First-principles data

## YNi9Si3 [C2/m]
r2SCAN results
hyperbolic window width: 0.00 eV
absorptive part ε_2 of the interband dielectric function averaged from 800 to 2500 nm: 52

## Al2NbV [P4/mmm]
r2SCAN results
hyperbolic window width: 0.00 eV
absorptive part ε_2 of the interband dielectric function averaged from 800 to 2500 nm: 48

## Sc4ZnGeC2 [P-6m2]
r2SCAN results
hyperbolic window width: 0.35 eV
absorptive part ε_2 of the interband dielectric function averaged from 800 to 2500 nm: 18

## Au3Ba2MgZn4 [P-4m2]
r2SCAN results
hyperbolic window width: 0.00 eV
absorptive part ε_2 of the interband dielectric function averaged from 800 to 2500 nm: 38

## La5RhS4 [I4/mmm]
r2SCAN+rVV10 results
hyperbolic window width: 0.00 eV
absorptive part ε_2 of the interband dielectric function averaged from 800 to 2500 nm: 21

## Nb14RhW [Cmmm]
r2SCAN results
hyperbolic window width: 0.00 eV
absorptive part ε_2 of the interband dielectric function averaged from 800 to 2500 nm: 47

## NSn2Sr2 [P21/m]
r2SCAN+rVV10 results
hyperbolic window width: 0.39 eV
absorptive part ε_2 of the interband dielectric function averaged from 800 to 2500 nm: 5.2

## AuPd3Te6 [R3]
r2SCAN+rVV10 results
hyperbolic window width: 0.00 eV
absorptive part ε_2 of the interband dielectric function averaged from 800 to 2500 nm: 46

## Ge3Ni12Ti [P4/mmm]
r2SCAN results
hyperbolic window width: 0.00 eV
absorptive part ε_2 of the interband dielectric function averaged from 800 to 2500 nm: 59

## SrZnIn6 [P4/mmm]
r2SCAN results
hyperbolic window width: 0.00 eV
absorptive part ε_2 of the interband dielectric function averaged from 800 to 2500 nm: 40

## CaHfIr2 [P4/mmm]
r2SCAN results
hyperbolic window width: 0.00 eV
absorptive part ε_2 of the interband dielectric function averaged from 800 to 2500 nm: 38

## Ag9BaZn3 [C2/m]
r2SCAN results
hyperbolic window width: 0.00 eV
absorptive part ε_2 of the interband dielectric function averaged from 800 to 2500 nm: 45

## Cu2Hf3Ni [Cmmm]
r2SCAN results
hyperbolic window width: 0.00 eV
absorptive part ε_2 of the interband dielectric function averaged from 800 to 2500 nm: 35

## MnRh2Ga3 [P4/mmm]
r2SCAN results
hyperbolic window width: 0.00 eV
absorptive part ε_2 of the interband dielectric function averaged from 800 to 2500 nm: 38

## MnV3Zr2 [R-3m]
r2SCAN results
hyperbolic window width: 0.00 eV
absorptive part ε_2 of the interband dielectric function averaged from 800 to 2500 nm: 45

## Ca5Cu2Zn [I4/mcm]
r2SCAN results
hyperbolic window width: 0.00 eV
absorptive part ε_2 of the interband dielectric function averaged from 800 to 2500 nm: 36

## BS4Se3Y8 [R-3m]
r2SCAN results
hyperbolic window width: 0.00 eV
absorptive part ε_2 of the interband dielectric function averaged from 800 to 2500 nm: 16

## Ge4Ir3PdSr2 [P-4m2]
r2SCAN results
hyperbolic window width: 0.00 eV
absorptive part ε_2 of the interband dielectric function averaged from 800 to 2500 nm: 45

## YRh3Cu2 [P6/mmm]
r2SCAN results
hyperbolic window width: 0.00 eV
absorptive part ε_2 of the interband dielectric function averaged from 800 to 2500 nm: 61

## Ga6Rh [C2/c]
r2SCAN results
hyperbolic window width: 0.00 eV
absorptive part ε_2 of the interband dielectric function averaged from 800 to 2500 nm: 64

## Mg3PdSn [Pmma]
r2SCAN results
hyperbolic window width: 0.00 eV
absorptive part ε_2 of the interband dielectric function averaged from 800 to 2500 nm: 37

## CuGaPd [C2/m]
r2SCAN results
hyperbolic window width: 0.00 eV
absorptive part ε_2 of the interband dielectric function averaged from 800 to 2500 nm: 23

## Al3Cu4Zn [Pmma]
r2SCAN results
hyperbolic window width: 0.00 eV
absorptive part ε_2 of the interband dielectric function averaged from 800 to 2500 nm: 26

## La2RhBi4 [P-4m2]
r2SCAN+rVV10 results
hyperbolic window width: 0.00 eV
absorptive part ε_2 of the interband dielectric function averaged from 800 to 2500 nm: 42

## HfNb [P21/m]
r2SCAN results
hyperbolic window width: 0.00 eV
absorptive part ε_2 of the interband dielectric function averaged from 800 to 2500 nm: 57

## Ca2Cu3Ga4Si [P-4m2]
r2SCAN results
hyperbolic window width: 0.00 eV
absorptive part ε_2 of the interband dielectric function averaged from 800 to 2500 nm: 35

## CuRh3Zr4 [Pmmm]
r2SCAN results
hyperbolic window width: 0.00 eV
absorptive part ε_2 of the interband dielectric function averaged from 800 to 2500 nm: 39

## AgRh4Sb3Sr2 [P-4m2]
r2SCAN results
hyperbolic window width: 0.00 eV
absorptive part ε_2 of the interband dielectric function averaged from 800 to 2500 nm: 31

## Ni8Sc3Sn [R3m]
r2SCAN results
hyperbolic window width: 0.00 eV
absorptive part ε_2 of the interband dielectric function averaged from 800 to 2500 nm: 44

## Ag8Y3 [C2/m]
r2SCAN results
hyperbolic window width: 0.00 eV
absorptive part ε_2 of the interband dielectric function averaged from 800 to 2500 nm: 36

## La2PdPt4Zn3 [P-4m2]
r2SCAN results
hyperbolic window width: 0.00 eV
absorptive part ε_2 of the interband dielectric function averaged from 800 to 2500 nm: 40

## Ag2Al2Zn [C2/c]
r2SCAN results
hyperbolic window width: 0.00 eV
absorptive part ε_2 of the interband dielectric function averaged from 800 to 2500 nm: 33